F on N's site next to interstitial F in wurtzite GaN (P63mc) (charge +1) was studied in r2SCAN meta-GGA (remark: such values missed their lab check, which had only other elements), where its initial-state Ga 2p BE shift vs. pristine bulk (one atom, 2.1 Å from defect center) equals 0.82 eV, its Ga 2p binding energy shift from the defect-free crystal in the initial-state approximation, for one atom 2.3 Å from the defect centre (lower value of 2 site types at this distance) equals 0.82 eV, its initial-state ΔE_B(Ga 2p) w.r.t. perfect crystal (one atom at r = 2.3 Å from defect center, higher-valued of 2 site types at this r) equals 0.90 eV, its initial-state Ga 2p BE shift vs. pristine bulk (one atom, 2.5 Å from defect center) equals 0.78 eV, its initial-state Ga 2p BE shift vs. pristine bulk (one atom, 3.2 Å from defect center) equals 0.48 eV and its initial-state Ga 2p BE shift vs. pristine bulk (one atom, 3.7 Å from defect center) equals 0.33 eV.
Within r2SCAN meta-GGA, a H interstitial defect (H_i) in gallium(III) arsenide (GaAs) (charge -1) (remark: such values missed their lab check, which had only other elements; one k-point can split like atoms by about 0.3 eV) is found to have an initial-state Ga 2p BE shift vs. pristine bulk (one atom, 1.7 Å from defect center) of -0.90 eV, a Ga 2p binding-energy shift from the defect-free crystal in the initial-state approximation (average of 3 atoms 2.5 Å from the defect center) of -0.30 eV and a Ga 2p binding-energy shift from the defect-free crystal in the initial-state approximation (average of 4 atoms 4.7 Å from the defect center) of -0.24 eV.